At the G0W0@ωB97X-D3(BJ)//ωB97X-D3(BJ) level, gaseous Al(EtCp) (name: (ethylcyclopentadienyl)aluminium) (remark: not checked against measurements) shows a binding energy of occupied level 14 (counted from the highest, with levels of like energy grouped) of 20.6 eV, a binding energy of occupied level 15 (counted from the highest, with levels of like energy grouped) of 22.5 eV, a binding energy of occupied level 16 (counted from the highest, with levels of like energy grouped) of 24.8 eV and a binding energy of occupied level 17 (counted from the highest, with levels of like energy grouped) of 27.3 eV.
At the G0W0@ωB97X-D3(BJ)//ωB97X-D3(BJ) level, gaseous GaMe2(SiMe3) (name: dimethyl(trimethylsilyl)gallium) (remark: not checked against measurements) shows a binding energy of occupied level 14 (counted from the highest, with levels of like energy grouped) of 25.2 eV.
According to G0W0@ωB97X-D3(BJ)//ωB97X-D3(BJ), gaseous Al(CH2SiMe3)Cl2 (name: dichloro(trimethylsilylmethyl)aluminium) (remark: not checked against measurements) has a binding energy of occupied level 14 (counted from the highest, with levels of like energy grouped) of 21.7 eV, a binding energy of occupied level 15 (counted from the highest, with levels of like energy grouped) of 22.3 eV, a binding energy of occupied level 16 (counted from the highest, with levels of like energy grouped) of 23.4 eV and a binding energy of occupied level 17 (counted from the highest, with levels of like energy grouped) of 24.8 eV.
At the G0W0@ωB97X-D3(BJ)//ωB97X-D3(BJ) level, gaseous InCl3(OMe2) (name: trichloro(dimethyl ether)indium) (remark: not checked against measurements) shows a binding energy of occupied level 14 (counted from the highest, with levels of like energy grouped) of 22.8 eV, a binding energy of occupied level 15 (counted from the highest, with levels of like energy grouped) of 23.8 eV, a binding energy of occupied level 16 (counted from the highest, with levels of like energy grouped) of 24.5 eV, a binding energy of occupied level 17 (counted from the highest, with levels of like energy grouped) of 24.9 eV, a binding energy of occupied level 18 (counted from the highest, with levels of like energy grouped) of 25.6 eV and a binding energy of occupied level 19 (counted from the highest, with levels of like energy grouped) of 25.9 eV.
At the G0W0@ωB97X-D3(BJ)//ωB97X-D3(BJ) level, gaseous InCl2(StBu) (name: (tert-butanethiolato)dichloroindium) (remark: not checked against measurements) shows a binding energy of occupied level 14 (counted from the highest, with levels of like energy grouped) of 21.8 eV, a binding energy of occupied level 15 (counted from the highest, with levels of like energy grouped) of 22.9 eV, a binding energy of occupied level 16 (counted from the highest, with levels of like energy grouped) of 23.8 eV, a binding energy of occupied level 17 (counted from the highest, with levels of like energy grouped) of 24.4 eV, a binding energy of occupied level 18 (counted from the highest, with levels of like energy grouped) of 25.7 eV and a binding energy of occupied level 19 (counted from the highest, with levels of like energy grouped) of 25.7 eV.
At the G0W0@ωB97X-D3(BJ)//ωB97X-D3(BJ) level, gaseous Zn(OH)(iPr-amd) (name: (N,N'-diisopropylacetamidinato)(hydroxo)zinc) (remark: not checked against measurements) shows a binding energy of occupied level 14 (counted from the highest, with levels of like energy grouped) of 14.8 eV, a binding energy of occupied level 15 (counted from the highest, with levels of like energy grouped) of 15.3 eV, a binding energy of occupied level 16 (counted from the highest, with levels of like energy grouped) of 15.5 eV, a binding energy of occupied level 17 (counted from the highest, with levels of like energy grouped) of 15.8 eV, a binding energy of occupied level 18 (counted from the highest, with levels of like energy grouped) of 16.2 eV and a binding energy of occupied level 19 (counted from the highest, with levels of like energy grouped) of 16.2 eV.
According to G0W0@ωB97X-D3(BJ)//ωB97X-D3(BJ), gaseous Al(CH2tBu)Cl2 (name: dichloro(neopentyl)aluminium) (remark: not checked against measurements) has a binding energy of occupied level 14 (counted from the highest, with levels of like energy grouped) of 16.0 eV, a binding energy of occupied level 15 (counted from the highest, with levels of like energy grouped) of 18.2 eV, a binding energy of occupied level 16 (counted from the highest, with levels of like energy grouped) of 22.0 eV, a binding energy of occupied level 17 (counted from the highest, with levels of like energy grouped) of 22.7 eV, a binding energy of occupied level 18 (counted from the highest, with levels of like energy grouped) of 24.8 eV and a binding energy of occupied level 19 (counted from the highest, with levels of like energy grouped) of 26.1 eV.
According to G0W0@ωB97X-D3(BJ)//ωB97X-D3(BJ), gaseous SnH3(NHtBu) (name: (tert-butylamido)trihydridotin) (remark: not checked against measurements) has a binding energy of occupied level 14 (counted from the highest, with levels of like energy grouped) of 23.9 eV and a binding energy of occupied level 15 (counted from the highest, with levels of like energy grouped) of 27.1 eV.
According to G0W0@ωB97X-D3(BJ)//ωB97X-D3(BJ), gaseous In(NMe2)3 (name: tris(dimethylamido)indium) (remark: not checked against measurements) has a binding energy of occupied level 14 (counted from the highest, with levels of like energy grouped) of 23.9 eV, a binding energy of occupied level 15 (counted from the highest, with levels of like energy grouped) of 23.9 eV and a binding energy of occupied level 16 (counted from the highest, with levels of like energy grouped) of 27.1 eV.
According to G0W0@ωB97X-D3(BJ)//ωB97X-D3(BJ), gaseous AlMe2(Me-amd) (name: (N,N'-dimethylacetamidinato)dimethylaluminium) (remark: not checked against measurements) has a binding energy of occupied level 14 (counted from the highest, with levels of like energy grouped) of 16.6 eV, a binding energy of occupied level 15 (counted from the highest, with levels of like energy grouped) of 16.8 eV, a binding energy of occupied level 16 (counted from the highest, with levels of like energy grouped) of 17.7 eV, a binding energy of occupied level 17 (counted from the highest, with levels of like energy grouped) of 21.0 eV, a binding energy of occupied level 18 (counted from the highest, with levels of like energy grouped) of 21.5 eV and a binding energy of occupied level 19 (counted from the highest, with levels of like energy grouped) of 23.4 eV.